| Formula | Symmetry | System | Functional | Remark | Result |
|---|---|---|---|---|---|
| Ca1 La2 Mg1 (110) | P4/mmm, #123 | 8.5 Å thick | WC | - | electronic DOS in a window of about ±0.2 eV centered on the Fermi energy 1.076 states/eV per atom |
| Au1 Bi1 K2 | Cmcm, #63 | Si_{Bi} defect, sublattice concentration 1/8 | DFT-PBEsol | - | substitutional energy 1.2 eV |
| TiBiSe2 | P-6m2 | neutral Bi vacancy, 36-atom cell | DFT-PBEsol | - | electronic DOS in a window of about ±0.4 eV centered on the Fermi energy 0.622 states/eV per atom; near-EF spin polarization 4.98 %; largest local magnetic moment (spin contribution) 0.303 Bohr magnetons |
| Al2 Hf1 Sc4 (10-11) | R-3m, #166 | 4.1 Å thick | PET-OMAD-S (machine-learned potential) | - | surface formation energy 1.5 J/m2 |
| magnesium metavanadate (MgV2O6) | C2/m, #12 | Mg_{i}× defect, 27-atom supercell | DFT-r2SCAN | - | largest displacement of a host atom 0.444 Å |
| Nb2O2F3 | C2/c | (001) surface, 13.4 Å film | DFT-r2SCAN | - | surface formation energy 1.1 J/m2 |
| CoCuSn6 | R-3 | (10-10) surface, 3.5 Å film | DFT-r2SCAN | - | electronic DOS in a window of about ±0.2 eV centered on the Fermi energy 0.533 states/eV per atom |
| SrCa5S6 | C2/m | (010) surface, 12.1 Å film | DFT-PBEsol | - | theoretical E_gap 1.9 eV |
| Zn4STe3 | Cm | Al substituting for Zn (site 4 of 4), 6.25% Al | DFT-r2SCAN | - | unit-cell parameter a 13.89 Å; b lattice parameter 4.226 Å; c 7.313 Å; ⟨dNN⟩ (dopant site, 4-fold coordination) 2.571 Å; change in average atomic volume 1.109 % |
| As1 La2 Te1 (110) | P4/mmm, #123 | 9.4 Å thick | DFT-PBEsol | doubtful | electron work function 3.1 eV |
| Ga1 Pd2 Sr2 | - | slab model of the (100) surface, thickness: approx. 10 Å, indexing: ordered cell, substitution: Eu for outermost Sr | DFT-HSE06 | - | theoretical E_gap 0.0 eV |
| O1 Sc1 Ti1 (110) | P4/nmm, #129 | 6.6 Å thick | DFT (LDA) | - | theoretical E_gap 0.0 eV |
| PdSe2 | Pbca | Lu substituting for Pd, 1 in 8 | DFT-PBEsol | doubtful | substitutional energy -1.9 eV |
| As4 Ga7 P3 | R3m, #160 | V_{As}× defect (site 2 of 4), 42-atom supercell | HLE16 | - | largest local magnetic moment (spin contribution) 0.185 Bohr magnetons |
| Sc6GeS5 | C2/m | - | DFT-PBEsol | - | volume 18 Å³ per atom |
| Rh1 Sn4 (110) | I4_1/acd, #142 | 4.4 Å thick | DFT-r2SCAN | - | electronic DOS in a window of about ±0.2 eV centered on the Fermi energy 0.435 states/eV per atom |